Co1 Ni2 Si6 (I4/mmm), (100) surface, 7.6 Å thick by PBE => work function 4.87 eV
trigonal Te (P3121), (0001) surface, 9.9 Å film by PBE => work function 4.57 eV [experiment: Te (P3121): work function = 4.8 eV (photoelectric)]